Calculated properties

indium gallium oxide (amorphous, 1 In per 2 Ga), In atom (bonded to 5 O and 1 H; to 6 O without the defect; 1.94 Å from the defect) at an O vacancy holding one H (charge +1; as H on metal; the missing O was bonded to 1 In and 2 Ga; nearest metals Ga at 1.7 Å, In at 2.0 Å, Ga at 2.6 Å, Ga at 3.3 Å and In at 3.4 Å)
functional: LAK on r2SCAN geometries
remark: such values missed their lab check, which had only other elements; a learned potential made the glass
quadrupole coupling C_Q of ¹¹⁵In: -302 MHz

amorphous In2O3, In atom (bonded to 6 O at 2.12 to 2.34 Å), defect-free, quenched sample 7
functional: r2SCAN with semicore states
remark: such values missed their lab check, which had only other elements; a learned potential made the glass
quadrupole coupling C_Q of ¹¹⁵In: 172 MHz

indium gallium oxide (amorphous, 2 In per 1 Ga), In atom (bonded to 5 O; 2.87 Å from the defect) at an O vacancy with one H 2.6 Å away (charge -1; as H on metal; the missing O was bonded to 2 In and 1 Ga; the metals nearest to the vacant site are In at 1.4 Å, In at 1.9 Å, Ga at 2.2 Å, In at 3.4 Å and In at 3.4 Å)
functional: r²SCAN
remark: such values missed their lab check, which had only other elements; a learned potential made the glass; metals trap two of the electrons, and in HSE06 such forms are almost never as stable as charge +1
quadrupole coupling C_Q of ¹¹⁵In: 289 MHz
field-gradient asymmetry η: 0.70

amorphous mixed oxide of indium, gallium and zinc in the atomic proportions 2:3:1, In atom (neighbours O at 2.08, 2.11, 2.16, 2.40 and 2.60 Å; H at 1.80 Å; nearest metal Zn at 3.05 Å; 1.8 Å from the defect) at interstitial H (charge -1; as H on metal; nearest metals In at 1.8 Å, Zn at 1.9 Å, Ga at 2.3 Å, In at 2.6 Å and In at 3.5 Å)
functional: LAK on r2SCAN geometries
remark: such values missed their lab check, which had only other elements; a learned potential made the glass; usually not the lowest form at this charge; includes a lasting rearrangement of the glass
quadrupole coupling C_Q of ¹¹⁵In: -303 MHz
field-gradient asymmetry η: 0.75

amorphous mixed oxide of indium, gallium and zinc in the atomic proportions 4:1:1, In atom (bonded to 5 O; 3.64 Å from the defect) at an O vacancy (charge 0; the missing O was bonded to 4 In; nearest metals In at 1.8 Å, In at 2.0 Å, In at 2.4 Å, In at 2.7 Å and In at 3.6 Å)
functional: HSE06 on r2SCAN geometries
remark: such values missed their lab check, which had only other elements; a learned potential made the glass; it may ionize in a larger cell
quadrupole coupling C_Q of ¹¹⁵In: 199 MHz

amorphous mixed oxide of indium, gallium and zinc in the atomic proportions 10:1:1, In atom (bonded to 5 O; 2.64 Å from the defect) at interstitial H (charge +1; as a hydroxyl; nearest metals In at 2.6 Å, Ga at 2.7 Å, In at 2.7 Å, In at 3.3 Å and In at 3.4 Å)
functional: r²SCAN
remark: such values missed their lab check, which had only other elements; a learned potential made the glass; includes a lasting rearrangement of the glass; the sign means little, as η is near 1
quadrupole coupling C_Q of ¹¹⁵In: 205 MHz
field-gradient asymmetry η: 0.91

amorphous mixed oxide of indium, gallium and zinc in the atomic proportions 3:2:1, In atom (bonded to 5 O; to 6 O without the defect; 2.89 Å from the defect) at interstitial H (charge -1; as a hydroxyl; nearest metals Ga at 2.5 Å, Ga at 2.6 Å, Ga at 2.6 Å, In at 2.8 Å and In at 2.8 Å)
functional: r²SCAN
remark: such values missed their lab check, which had only other elements; a learned potential made the glass; it may ionize in a larger cell; metals trap two of the electrons, and in HSE06 such forms are almost never as stable as charge +1; includes a lasting rearrangement of the glass
quadrupole coupling C_Q of ¹¹⁵In: 174 MHz
field-gradient asymmetry η: 0.69

indium zinc oxide (amorphous, 2 In per 1 Zn), In atom (bonded to 5 O at 2.05 to 2.23 Å), defect-free, quenched sample 7
functional: LAK on r2SCAN geometries
remark: such values missed their lab check, which had only other elements; a learned potential made the glass
quadrupole coupling C_Q of ¹¹⁵In: -151 MHz

indium zinc oxide (amorphous, 5 In per 1 Zn), In atom (bonded to 7 O; 3.60 Å from the defect) at an O vacancy (charge 0; the missing O was bonded to 1 In and 2 Zn; nearest metals Zn at 1.6 Å, Zn at 1.6 Å, In at 1.8 Å, In at 3.1 Å and In at 3.6 Å)
functional: r²SCAN
remark: such values missed their lab check, which had only other elements; a learned potential made the glass
quadrupole coupling C_Q of ¹¹⁵In: -259 MHz
field-gradient asymmetry η: 0.29

amorphous mixed oxide of indium, gallium and zinc in the atomic proportions 3:1:1, In atom (bonded to 5 O at 2.05 to 2.34 Å), defect-free, quenched sample 5
functional: LAK on r2SCAN geometries
remark: such values missed their lab check, which had only other elements; a learned potential made the glass
quadrupole coupling C_Q of ¹¹⁵In: 252 MHz

amorphous In-Ga-Zn oxide (In:Ga:Zn = 3:1:2), In atom (neighbours O at 2.13, 2.16, 2.16, 2.24, 2.27 and 2.28 Å; nearest metal Ga at 2.94 Å; 1.95 Å from the defect) at an O vacancy (charge +2; the missing O was bonded to 2 In, 1 Ga and 1 Zn; nearest metals In at 1.9 Å, Ga at 2.0 Å, In at 2.6 Å, In at 2.9 Å and Zn at 3.2 Å)
functional: HSE06 on r2SCAN geometries
remark: such values missed their lab check, which had only other elements; a learned potential made the glass; includes a lasting rearrangement of the glass
quadrupole coupling C_Q of ¹¹⁵In: 251 MHz
field-gradient asymmetry η: 0.58

amorphous mixed oxide of indium, gallium and zinc in the atomic proportions 5:1:3, In atom (bonded to 6 O at 2.16 to 2.23 Å), defect-free, quenched sample 5
functional: LAK on r2SCAN geometries
remark: such values missed their lab check, which had only other elements; a learned potential made the glass
quadrupole coupling C_Q of ¹¹⁵In: 111 MHz

indium gallium oxide (amorphous, 3 In per 1 Ga), In atom (bonded to 6 O at 2.15 to 2.64 Å), defect-free, quenched sample 5
functional: r2SCAN with semicore states
remark: such values missed their lab check, which had only other elements; a learned potential made the glass
quadrupole coupling C_Q of ¹¹⁵In: 283 MHz

amorphous mixed oxide of indium, gallium and zinc in the atomic proportions 2:1:2, In atom (bonded to 6 O; 3.98 Å from the defect) at an O vacancy (charge +2; the missing O was bonded to 2 In, 1 Ga and 1 Zn; nearest metals Ga at 1.6 Å, Zn at 2.1 Å, In at 2.6 Å, In at 2.8 Å and Zn at 3.4 Å)
functional: HSE06 on r2SCAN geometries
remark: such values missed their lab check, which had only other elements; a learned potential made the glass
quadrupole coupling C_Q of ¹¹⁵In: -200 MHz

amorphous In-Ga-Zn oxide (In:Ga:Zn = 1:1:4), In atom (bonded to 5 O; to 4 O without the defect; 3.39 Å from the defect) at an O vacancy (charge +2; the missing O was bonded to 1 In and 2 Zn; nearest metals Zn at 1.9 Å, Zn at 2.2 Å, Zn at 2.6 Å, In at 3.0 Å and In at 3.4 Å)
functional: HSE06 on r2SCAN geometries
remark: such values missed their lab check, which had only other elements; a learned potential made the glass
quadrupole coupling C_Q of ¹¹⁵In: 283 MHz

indium zinc oxide (amorphous, 1 In per 1 Zn), In atom (bonded to 5 O at 2.05 to 2.58 Å), defect-free, quenched sample 7
functional: LAK on r2SCAN geometries
remark: such values missed their lab check, which had only other elements; a learned potential made the glass
quadrupole coupling C_Q of ¹¹⁵In: -156 MHz